Calculated properties

When a vacancy on the oxygen sublattice neighboring a germanium-for-aluminum substitution in alpha-Al2O3 (M_tot = 0 μ_B at q = +3, M_tot = 1 μ_B at q = +2, metastable state at q = +2) is calculated with DD-r2SCAN (remark: one charge is never the lowest (negative U); the pair isn't bound at some charges), the (+3/+2) thermodynamic transition level above the valence band edge is 3.89 eV and the (+3/+2) thermodynamic transition level below the conduction band edge is 6.26 eV. When N on O's site next to Sr on Hf's site in HfO2 (Pca21) (in its lowest form at each charge) is calculated with r2SCAN meta-GGA (remark: its two charges lie on unlike sites or axes; not checked against measurements), the (+1/0) thermodynamic transition level above the valence band edge is 0.86 eV, the pressure dependence of the (+1/0) level above E_V, d(E_T − E_V)/dP is -15 meV/GPa and the rate of change with pressure of E_C − E_T for the (+1/0) level is 26 meV/GPa. When a zirconium-for-aluminum substitution neighboring a carbon-for-nitrogen substitution in AlN (most stable configuration of each charge state) is calculated with DD-r2SCAN (remark: not checked against measurements), the (+1/0) thermodynamic transition level above the valence band edge is 1.69 eV, the pressure dependence of the (+1/0) level above E_V, d(E_T − E_V)/dP is 2 meV/GPa and the rate of change with pressure of E_C − E_T for the (+1/0) level is 42 meV/GPa. We ran DD-RSH-CAM on a potassium-for-aluminum substitution in Ga7AlAs8 (F-43m) (ordered alloy) (remark: not converged with the cell's size; spin-orbit coupling matters here, and is left out; may be too deep; a charge may not be stable) and found that its (0/−1) thermodynamic transition level above the valence band edge is 0.75 eV and its (0/−1) thermodynamic transition level below the conduction band edge is 0.96 eV. When an iridium-for-gallium substitution in GaAl7N8 (Cm) (ordered alloy) is calculated with r2SCAN with HSE06 band edges (remark: spin-orbit coupling matters here, and is left out; less sure for a partly filled d or f shell; the host's gap may be too narrow), the (+2/+1) thermodynamic transition level above the valence band edge is 1.65 eV, the (+2/+1) thermodynamic transition level below the conduction band edge is 3.58 eV, the (+1/0) thermodynamic transition level above the valence band edge is 2.37 eV, the (+1/0) thermodynamic transition level below the conduction band edge is 2.86 eV, the (0/−1) thermodynamic transition level above the valence band edge is 3.20 eV and the (0/−1) thermodynamic transition level below the conduction band edge is 2.02 eV. When a neighbouring Nb_Mo + O_Se defect pair in a free-standing 2H-MoSe2 monolayer is calculated with r2SCAN+rVV10 (remark: such values missed their lab check), the (+1/0) thermodynamic transition level above the valence band edge is -0.30 eV, the (+1/0) thermodynamic transition level below the conduction band edge is 1.87 eV, the vacuum-aligned ε(+1/0) is -5.88 eV, the (0/−1) thermodynamic transition level above the valence band edge is 0.52 eV, the (0/−1) thermodynamic transition level below the conduction band edge is 1.05 eV and the vacuum-aligned ε(0/-1) is -5.06 eV. We ran HSE06 hybrid DFT on the fluorine interstitial neighboring a carbon substitutional in Si (net magnetization 0 μB (q = +1), 1 μB (q = 0)) (remark: one charge is never the lowest (negative U)) and found that its (+1/0) thermodynamic transition level above the valence band edge is 1.01 eV and its (+1/0) thermodynamic transition level below the conduction band edge is 0.13 eV. We ran HSE06 hybrid DFT on N on O's site in Cu2O (Pn-3m) (net spin 1 μB at charge 0 and 0 μB at charge -1) and found that its (0/−1) thermodynamic transition level above the valence band edge is 0.65 eV and its (0/−1) thermodynamic transition level below the conduction band edge is 1.38 eV. When a nitrogen-for-carbon substitution neighboring a chlorine-for-carbon substitution in 4H-SiC (most stable configuration of each charge state) is calculated with DD-r2SCAN (remark: not checked against measurements), the (+2/+1) thermodynamic transition level above the valence band edge is 2.32 eV, the pressure dependence of the (+2/+1) level above E_V, d(E_T − E_V)/dP is 5 meV/GPa and the rate of change with pressure of E_C − E_T for the (+2/+1) level is -2 meV/GPa. When a rhodium-for-lithium substitution in LiNbO3-type LiTaO3 is calculated with G0W0@r2SCAN + r2SCAN relaxation energies (remark: less sure for a partly filled d or f shell; the host's gap is unsure; a doubtful quasiparticle; not converged with the cell's size; not checked against measurements), the (+3/+2) thermodynamic transition level above the valence band edge is 1.56 eV. We ran HSE06 hybrid DFT on Mo on Ga's site in zinc-blende GaAs (F-43m) (net spin 2 μB at charge +1 and 1 μB at charge 0) (remark: the spin is unsure) and found that its (+1/0) thermodynamic transition level above the valence band edge is 0.79 eV and its (+1/0) thermodynamic transition level below the conduction band edge is 0.56 eV. We ran HSE06 hybrid DFT on the hydrogen interstitial in cubic ZnS (net magnetization 0 μB (q = +1), 1 μB (q = 0)) (remark: one charge is never the lowest (negative U)) and found that its (+1/0) thermodynamic transition level above the valence band edge is 2.73 eV and its (+1/0) thermodynamic transition level below the conduction band edge is 0.65 eV. When Ge on Y's site next to Hf on Y's site in cubic Y2O3 (Ia-3) (in its lowest form at each charge) is calculated with DD-r2SCAN (remark: not checked against measurements), the (−1/−2) thermodynamic transition level above the valence band edge is 5.96 eV, the pressure dependence of the (-1/-2) level above E_V, d(E_T − E_V)/dP is 25 meV/GPa and the rate of change with pressure of E_C − E_T for the (-1/-2) level is 4 meV/GPa. When a vacancy on the oxygen sublattice in C-type Sc2O3 (net magnetization 0 μB (q = +2), 1 μB (q = +1)) is calculated with HSE06 hybrid DFT, the (+2/+1) thermodynamic transition level above the valence band edge is 3.44 eV and the (+2/+1) thermodynamic transition level below the conduction band edge is 2.27 eV. When a strontium-for-gallium substitution in monoclinic Ga2O3 (4i lattice site, nearest-neighbour shell of 6 O atoms, mean separation 2.00 Å) is calculated with HSE06 hybrid DFT (remark: a charge may not be stable; the carriers may be the host's own; the host's gap may be too narrow; not checked against measurements), the (+1/0) thermodynamic transition level above the valence band edge is 0.66 eV and the (+1/0) thermodynamic transition level below the conduction band edge is 3.54 eV. We ran HSE06 hybrid DFT on a gold-for-bismuth substitution in rhombohedral Bi2Se3 (R-3m) (remark: spin-orbit coupling matters here, and is left out; less sure for a partly filled d or f shell; a charge may not be stable; this method missed its lab check) and found that its (+2/−2) thermodynamic transition level above the valence band edge is 0.30 eV and its (+2/−2) thermodynamic transition level below the conduction band edge is 0.54 eV. When a copper-for-zirconium substitution in monoclinic ZrO2 (net magnetization 1 μB (q = -2), 0 μB (q = -3)) is calculated with DD-r2SCAN, the (−2/−3) thermodynamic transition level above the valence band edge is 4.71 eV and the (−2/−3) thermodynamic transition level below the conduction band edge is 1.30 eV. We ran DD-RSH-CAM on interstitial Li in FeSi-type RuSi (P213) (remark: an unsure finite-size correction; a lower state may be missing; spin-orbit coupling matters here, and is left out; a less sure level; a level near a band edge may be too shallow; the carriers may be the host's own; this method missed its lab check) and found that its (+1/0) thermodynamic transition level above the valence band edge is 0.28 eV and its (+1/0) thermodynamic transition level below the conduction band edge is 0.18 eV. We ran HISS on Co on Al's site in rhombohedral LaAlO3 (R-3c) (net spin 1 μB at charge +1 and 0 μB at charge 0) (remark: this method missed its lab check) and found that its (+1/0) thermodynamic transition level above the valence band edge is 1.12 eV and its (+1/0) thermodynamic transition level below the conduction band edge is 5.04 eV. When a germanium-for-boron substitution in cubic BAs (F-43m) (net magnetization 0 μB (q = +1), 1 μB (q = 0)) is calculated with DD-r2SCAN, the (+1/0) thermodynamic transition level above the valence band edge is 1.80 eV and the (+1/0) thermodynamic transition level below the conduction band edge is 0.08 eV. When a titanium-for-tungsten substitution in tungstenite (WS2) (P63/mmc) (net magnetization 0 μB (q = 0), 1 μB (q = -1)) is calculated with DD-r2SCAN, the (0/−1) thermodynamic transition level above the valence band edge is 0.20 eV and the (0/−1) thermodynamic transition level below the conduction band edge is 1.31 eV. When F on O's site next to Sn on Si's site in α-quartz SiO2 (P3221) (net spin 1 μB at charge 0 and 0 μB at charge -1, in a metastable form at charge -1) is calculated with DD-r2SCAN (remark: it has rearranged away from the named sites), the (0/−1) thermodynamic transition level above the valence band edge is 6.38 eV and the (0/−1) thermodynamic transition level below the conduction band edge is 4.20 eV. We ran DD-RSH-CAM + a hydrogenic model with r2SCAN's band mass on F on O's site in Zn2SnO4 (P4122) (on the 8d site with 3 Zn + 1 Sn neighbours at a mean 2.04 Å) (remark: the host's gap may be too wide; this method missed its lab check) and found that its (+1/0) thermodynamic transition level above the valence band edge is 4.75 eV and its (+1/0) thermodynamic transition level below the conduction band edge is 0.03 eV. When the tantalum interstitial in alpha-BeO is calculated with DD-RSH-CAM (remark: a lower state may be missing; spin-orbit coupling matters here, and is left out; less sure for a partly filled d or f shell; the host's gap may be too wide; the guest may have taken a host atom's site; this method missed its lab check), the (+4/+3) thermodynamic transition level above the valence band edge is 4.11 eV, the (+4/+3) thermodynamic transition level below the conduction band edge is 7.55 eV, the (+1/0) thermodynamic transition level above the valence band edge is 8.27 eV and the (+1/0) thermodynamic transition level below the conduction band edge is 3.39 eV. When a silicon-for-phosphorus substitution in GaAl3P4 (P-43m) (ordered alloy) is calculated with G0W0@r2SCAN + r2SCAN relaxation energies (remark: not converged with the cell's size; not checked against measurements), the (0/−1) thermodynamic transition level above the valence band edge is 0.79 eV. We ran r2SCAN meta-GGA on an yttrium-for-zirconium substitution neighboring a gallium-for-hafnium substitution in HfZrO4 (Pc) (ordered alloy, lowest-energy configuration for each charge state) (remark: the pair may not be bound; its two charges lie on unlike sites or axes; not checked against measurements) and found that its (0/−2) thermodynamic transition level above the valence band edge is 0.53 eV, its pressure dependence of the (0/-2) level above E_V, d(E_T − E_V)/dP is -6 meV/GPa and its rate of change with pressure of E_C − E_T for the (0/-2) level is 19 meV/GPa. We ran HSE06 hybrid DFT on an iridium-for-gallium substitution in Ga3AlP4 (P-43m) (ordered alloy) (remark: spin-orbit coupling matters here, and is left out; less sure for a partly filled d or f shell; a charge may not be stable; a lower state may be missing) and found that its (+2/+1) thermodynamic transition level above the valence band edge is 0.17 eV and its (+2/+1) thermodynamic transition level below the conduction band edge is 2.12 eV. We ran HISS on an oxygen-vacancy complex in C (Fd-3m) (net magnetization 3 μB (q = -1), 2 μB (q = -2)) (remark: the spin is unsure; this method missed its lab check) and found that its (−1/−2) thermodynamic transition level above the valence band edge is 5.44 eV and its (−1/−2) thermodynamic transition level below the conduction band edge is 0.58 eV. When an indium-for-zinc substitution neighboring a copper-for-zinc substitution in ZnO (most stable configuration of each charge state) is calculated with HSE06 hybrid DFT (remark: its two charges lie on unlike sites or axes; not checked against measurements), the (+1/0) thermodynamic transition level above the valence band edge is 2.32 eV, the pressure dependence of the (+1/0) level above E_V, d(E_T − E_V)/dP is 2 meV/GPa and the rate of change with pressure of E_C − E_T for the (+1/0) level is 14 meV/GPa. We ran DD-r2SCAN on an iridium-for-gallium substitution in GaP (M_tot = 0 μ_B at q = 0, M_tot = 1 μ_B at q = -1, metastable state at q = -1) (remark: the spin is unsure; a lower electronic state was found) and found that its (0/−1) thermodynamic transition level above the valence band edge is 1.25 eV and its (0/−1) thermodynamic transition level below the conduction band edge is 1.10 eV. When a tellurium-for-selenium substitution in orthorhombic Sb2Se3 (Pnma) (4c Wyckoff site, 3 Sb neighbors, mean distance 2.87 Å) is calculated with DD-RSH-CAM (remark: a charge may not be stable), the (+2/0) thermodynamic transition level above the valence band edge is 0.26 eV and the (+2/0) thermodynamic transition level below the conduction band edge is 1.11 eV. We ran HISS on a vacancy on the indium sublattice neighboring a gallium-for-indium substitution in c-In2O3 (on In bonded to 6 O at 2.19 Å on average and In bonded to 6 O at 2.19 Å on average, magnetization 3 μB per cell at charge +2 and 2 μB per cell at charge +1) (remark: the same atoms are lower as another defect; this method missed its lab check) and found that its (+2/+1) thermodynamic transition level above the valence band edge is 1.11 eV and its (+2/+1) thermodynamic transition level below the conduction band edge is 2.44 eV.